Ga2Ru (Fddd, No. 70), (001) face, top layer Ga2Ru, then Ga2Ru by DFT (r2SCAN) => electron work function 4.44 eV
O13V6 (Fmmm, No. 69), (012) face, top layer VO, then O and VO by DFT (r2SCAN) => electron work function 5.22 eV
Ir3Mg3Si8 (F-43m, No. 216), (100) face, top layer 4 Si, then MgIr2 by DFT (r2SCAN) => electron work function 4.39 eV
Hf2Sc3Si4 (P41212, No. 92), (100) face, top layer Si, then a half-occupied layer of Sc2Hf2 and ScHfSi by DFT (r2SCAN) => electron work function 3.93 eV
CrO4Sn (P21/c, No. 14), (010) face, top layer O, then O and CrSn by DFT (r2SCAN) => electron work function 6.33 eV
NiSnY (P-62m, No. 189), (10-10) face, top layer a half-occupied layer of NiSnY, then Sn by DFT (r2SCAN) => electron work function 3.88 eV
BiCa2O6Pt (P21/c, No. 14), (111) face, top layer O, then 3 O, O and Ca by DFT (r2SCAN) => electron work function 5.28 eV
AlNbZn (Imma, No. 74), (110) face, top layer ZnAl, then Nb by DFT (r2SCAN) => electron work function 4.67 eV
half-Heusler BiDyNi, (100) face, top layer Ni, then DyBi by DFT (r2SCAN) => electron work function 3.42 eV
Al4Ba3Pt4 (Cmcm, No. 63), (001) face, top layer Al, then BaPt2Al2 by DFT (r2SCAN) => electron work function 3.17 eV
CuGdGe (P63/mmc, No. 194), (10-10) face, top layer a half-occupied layer of Gd, then CuGe by DFT (r2SCAN) => electron work function 2.67 eV
AuCaSi (Imm2, No. 44), (001) face, top layer Ca, then 2 Au by DFT (r2SCAN) => electron work function 2.67 eV